DFT (PBEsol) gives La8AgCu2 [C2/m] a V/N of 28.6 A^3/atom. r2SCAN meta-GGA gives Li4Bi4SeS3 [Cm] a V/N of 25.5 A^3/atom. EAM (force field) predicts that Al2Cu3Au [I4_1/amd, No. 141] has a V/N of 14.6 A^3/atom. PET-OMat-S+D3(BJ) (machine-learned potential) gives Ag2RbCsS6 [C2, No. 5] a V/N of 26.5 A^3/atom. MACE-MPA-0 (machine-learned potential) predicts that Ir4V2Ti2ScY [C222, No. 21] (remark: doubtful: it relaxed to a cell whose proportions differ from the given one's by over 8%) has a V/N of 18.3 A^3/atom. PET-OMat-S (machine-learned potential) gives HfTaNbWC4 [Cm] a V/N of 11.4 A^3/atom. HSE06 hybrid DFT predicts that Cs2TeCl4Br2 [I4/mmm, No. 139] has a V/N of 36.3 A^3/atom. r2SCAN meta-GGA gives CdNiF4 [Cmmm] a V/N of 13.1 A^3/atom. r2SCAN meta-GGA gives BeMgC [F-43m, No. 216] a V/N of 9.9 A^3/atom. GFN1-xTB (tight binding) gives AlGa2As3 [I-4m2, No. 119] a V/N of 23.2 A^3/atom. r2SCAN meta-GGA predicts that HfTa2Co4Ge2Si2 [Immm] has a V/N of 13.4 A^3/atom. r2SCAN meta-GGA predicts that Ru5Pt [P-6m2] has a V/N of 13.8 A^3/atom.